Calculations on Ag2SiS3 (Cmc21) with PBEsol yield a transverse speed of sound in a polycrystal of 1.956 km/s and an elastic Debye temperature of 240.0 K.
With PBEsol, we obtain for Cd₂Mg₂SeS₃ (C2) a transverse speed of sound in a polycrystal of 2.112 km/s and an elastic Debye temperature of 244.1 K.
With r2SCAN, we obtain for GaAl₂P₃ (Imm2) a transverse speed of sound in a polycrystal of 4.292 km/s and an elastic Debye temperature of 519.0 K.
With PET-OMat-S (machine-learned potential), we obtain for Cu₃AsSeS₃ (R3m) a transverse speed of sound in a polycrystal of 2.222 km/s and an elastic Debye temperature of 276.4 K.
Calculations on Sc₃AgIr₂ (P3̄m1) with PET-OMAD-S (machine-learned potential) yield a transverse speed of sound in a polycrystal of 2.111 km/s and an elastic Debye temperature of 274.7 K.
Calculations on Hf₂PbSiO₈ (Cmm2) with PBEsol yield a transverse speed of sound in a polycrystal of 3.402 km/s and an elastic Debye temperature of 500.6 K.
With PBEsol, we obtain for AgAuZnSiTe₄ (I4̄) a transverse speed of sound in a polycrystal of 1.627 km/s and an elastic Debye temperature of 177.6 K.
With PBEsol, we obtain for AgNi₂Co₃ (P4/mmm) a transverse speed of sound in a polycrystal of 2.956 km/s and an elastic Debye temperature of 436.0 K.
With SevenNet-l3i5 (machine-learned potential), we obtain for Zr₅TiSn₂ (I4/mmm) a transverse speed of sound in a polycrystal of 1.990 km/s and an elastic Debye temperature of 239.6 K.
Calculations on LuRhPtAu (Pmmm) with HISS yield a transverse speed of sound in a polycrystal of 2.192 km/s and an elastic Debye temperature of 284.6 K.
Calculations on Zn3SeTe2 (Imm2) with PBEsol yield a transverse speed of sound in a polycrystal of 2.124 km/s and an elastic Debye temperature of 238.5 K.
With PBEsol, we obtain for PdTeSe₄ (P2/m) a transverse speed of sound in a polycrystal of 1.772 km/s and an elastic Debye temperature of 209.4 K.
With MACE-MPA-0 (machine-learned potential), we obtain for Ta₃Nb₃MoW₂Mn₃ (Imm2) a transverse speed of sound in a polycrystal of 2.718 km/s and an elastic Debye temperature of 361.7 K.
Calculations on Cu₂AgAl₃S₆ (C2) with SevenNet-l3i5 (machine-learned potential) yield a transverse speed of sound in a polycrystal of 2.699 km/s and an elastic Debye temperature of 334.6 K.
With MACE-MPA-0 (machine-learned potential), we obtain for Cs₂PdPt₂Se₄ (Fmmm) a transverse speed of sound in a polycrystal of 0.954 km/s and an elastic Debye temperature of 101.8 K.
Calculations on NaLiZnSeS (Cm) with PET-OMAD-S+D3(BJ) (machine-learned potential) yield a transverse speed of sound in a polycrystal of 2.657 km/s and an elastic Debye temperature of 334.0 K.
Calculations on ReSn₄ (I4/mmm) with PBEsol yield a transverse speed of sound in a polycrystal of 2.099 km/s and an elastic Debye temperature of 239.9 K.
Calculations on W₈AlC₃ (P422) with PBEsol yield a transverse speed of sound in a polycrystal of 2.477 km/s and an elastic Debye temperature of 356.9 K.
Calculations on Pt₈AgAu (P2/m) with PET-OMat-S (machine-learned potential) yield a transverse speed of sound in a polycrystal of 1.523 km/s and an elastic Debye temperature of 203.9 K.
Calculations on Na₃Ag₂AuC₆ (C2/m) with MACE-MPA-0 (machine-learned potential) yield a transverse speed of sound in a polycrystal of 2.066 km/s and an elastic Debye temperature of 257.4 K.
Calculations on KNa₂CdH₅ (Immm) with PBEsol yield a transverse speed of sound in a polycrystal of 2.465 km/s and an elastic Debye temperature of 335.4 K.
Calculations on ScPS₂ (Cm) with PBEsol yield a transverse speed of sound in a polycrystal of 2.434 km/s and an elastic Debye temperature of 285.9 K.
Calculations on NbTa2Ru3 (Cmmm) with PBEsol yield a transverse speed of sound in a polycrystal of 2.289 km/s and an elastic Debye temperature of 307.6 K.
With PBEsol, we obtain for BaRaTe₆ (P4̄) a transverse speed of sound in a polycrystal of 1.748 km/s and an elastic Debye temperature of 178.5 K.
Calculations on K2Ti2F4Br3Cl (I4mm) with SevenNet-0 (machine-learned potential) yield a transverse speed of sound in a polycrystal of 2.489 km/s and an elastic Debye temperature of 289.7 K.
Calculations on Zr₂TaNbO₈F₂ (P2) with SevenNet-l3i5 (machine-learned potential) yield a transverse speed of sound in a polycrystal of 3.263 km/s and an elastic Debye temperature of 453.0 K.
Calculations on Rh₃Pt₃Au₂Zn₄ (I4/mmm) with PET-OMAD-S (machine-learned potential) yield a transverse speed of sound in a polycrystal of 1.869 km/s and an elastic Debye temperature of 259.4 K.
With r2SCAN, we obtain for TiPtSi (F4̄3m) a transverse speed of sound in a polycrystal of 2.948 km/s and an elastic Debye temperature of 382.9 K.
Calculations on Nb₆RhAu (Pm3̄) with LDA yield a transverse speed of sound in a polycrystal of 2.861 km/s and an elastic Debye temperature of 374.1 K.
Calculations on ScYAl2N4 (P2/m) with PBEsol yield a transverse speed of sound in a polycrystal of 5.181 km/s and an elastic Debye temperature of 780.9 K.
With MACE-MPA-0 (machine-learned potential), we obtain for CaAg₂SiSeS₃ (P1) (remark: doubtful: it relaxed to a cell whose proportions differ from the given one's by over 8%) a transverse speed of sound in a polycrystal of 1.499 km/s and an elastic Debye temperature of 179.3 K.
With PBEsol, we obtain for BaSr3Cl4Br4 (I4mm) a transverse speed of sound in a polycrystal of 1.784 km/s and an elastic Debye temperature of 189.9 K.